Computed values

According to r2SCAN+rVV10, OH adsorbed on bare Cu2O(111) (coverage 0.81 per nm², intact) (remark: the gap nearly closes, so it's sensitive to the cell and method; distant slab atoms move, so it may depend on the cell's size; the surface is metastable, as it has a lower form) has a slab deformation energy of 0.35 eV, an E(adsorbate in adsorbed geometry) − E(relaxed free adsorbate) of 0.00 eV, an interaction energy between the deformed adsorbate and the deformed surface of -3.55 eV, a ΔE$_c$,nl on adsorption (nonlocal dispersion term) of -0.10 eV, a change in zero-point energy upon adsorption of 0.14 eV and a top harmonic vibrational wavenumber of the adsorbate of 3765 cm^-1.
According to r2SCAN, the 12 In atoms in amorphous In-Ga-Zn oxide (In:Ga:Zn = 1:3:2) (defect-free, quenched sample 1) (remark: such values missed their lab check, which had only other elements; a learned potential made the glass) has an avg. ¹¹⁵In QCC magnitude (C_Q, all sites) of 251 MHz, a magnitude of the ¹¹⁵In quadrupole coupling constant C_Q averaged over the 8 atoms with 5 O nearest neighbors of 260 MHz and a magnitude of the ¹¹⁵In quadrupole coupling constant C_Q averaged over the 3 atoms with 6 O nearest neighbors of 220 MHz.
At the r2SCAN+rVV10 level, the clean RuAl(110) surface after uptake of 4.0 I atoms/nm² (1.00 nm² cell) (remark: from a provisional projection; r2SCAN+rVV10's magnetism here may be an artefact) shows an ICOHP(I-Ru), mean for added I bonded to 2 Ru of -1.78 eV and a mean ICOBI per I–Ru bond, added I with 2 Ru neighbors of 0.35.
At the HSE06 on r2SCAN+rVV10 geometries level, monolayer NbOCl$_2$ (NbOI$_2$ type) (relaxed from a polar start) (remark: not checked against measurements) shows a valence band maximum relative to the vacuum above (at 0.67 of the way from X to S) of -6.780 eV and an E$_{CBM}$ at Y w.r.t. the vacuum above the top surface of -4.908 eV.
At the RPBE-D3//r2SCAN+rVV10 level, the F$_2$ adsorption complex on an isolated two-dimensional WSe$_2$ single layer (coverage 0.66 per nm², reacted: split into 2 × F (on Se), 1 F-F bond opened) (remark: not checked against measurements) shows an adsorption energy with surface reaction, referenced to the gas-phase molecule (exothermic negative) of -1.72 eV.
According to HSE06 on r2SCAN geometries, an O atom (bonded to 2 In and 1 Ga; 2.94 Å from the defect) at an O vacancy (charge 0; the missing O was bonded to 1 In and 2 Ga; nearest metals Ga at 1.7 Å, In at 2.0 Å, Ga at 2.1 Å, Ga at 3.0 Å and Zn at 3.3 Å) in non-crystalline InGaZnO$_4$ formed by cooling at 270 kelvin per picosecond (remark: such values missed their lab check; a learned potential made the glass) has a C_Q(¹⁷O) of 4.25 MHz.
According to ωB97M-V//ωB97X-D3(BJ), the gas-phase ion-pair formation e⁻ + Nb(OEt)3 → Nb(OEt)2⁺ + OEt⁻ + e⁻ (remark: not checked against measurements) has an E$_{th}$ (thermochemical, 0 K) of 9.11 eV.
According to B2GP-PLYP-D3(BJ)//ωB97X-D3(BJ), the gas-phase dissociative ionization e⁻ + GeMe(OMe)2 → GeMe(OMe) + OCH3⁺ (rearranged) + 2 e⁻ (remark: not checked against measurements) has an E$_{th}$ (thermochemical, 0 K) of 9.35 eV.
At the r2SCAN level, the 12 Zn atoms in amorphous In-Ga-Zn oxide (In:Ga:Zn = 2:3:1) (defect-free, quenched sample 2) (remark: not checked against measurements; a learned potential made the glass) shows an average initial-state chemical shift in Zn 1s binding energy for the 9 sites that are 4-fold coordinated by oxygen, referenced to the mean over all zinc sites of -0.05 eV and an average initial-state chemical shift in Zn 1s binding energy for the 3 sites that are 5-fold coordinated by oxygen, referenced to the mean over all zinc sites of 0.14 eV.
According to HSE06 on r2SCAN geometries, a Zn atom (bonded to 4 O; 2.26 Å from the defect) at interstitial H (charge +1; as a hydroxyl; nearest metals Zn at 2.3 Å, Zn at 2.5 Å, Zn at 2.5 Å, In at 2.6 Å and In at 2.7 Å) in amorphous In-Ga-Zn-O (In:Ga:Zn = 3:1:2) (remark: such values missed their lab check; a learned potential made the glass; the sign means little, as η is near 1) has a ⁶⁷Zn NMR quadrupolar coupling parameter C_Q of -21.6 MHz.
According to transition-state theory on r2SCAN+rVV10, the reaction Al-O + H2O → Al-OH + H-O of one molecule with one Al-O bond in MgAl$_2$O$_4$ (amorphous) (at one 1.91 Å bond picked as typical, with the attacked Al bonded to 6 O, and the leaving O to 3 Al and 1 Mg at angles of 91°, 95° and 166° to the bond) (remark: not checked against measurements; a learned potential made the glass; other bonds change too; may be several orders of magnitude too high; the search is unsure in glasses with a metal; includes the molecule's move from another atom, where it may react more easily; no tunnelling or back reaction) has a log₁₀ of the elementary-step rate constant in s⁻¹ once the molecule has reached the bond, at 25 °C of -31.7.
At the DD-RSH-CAM level, Ce on Zr's site in ZrO2 (P42/nmc) (remark: the carriers may be the host's own; a charge may not be stable; not checked against measurements) shows a max. stable charge state q of 2 e.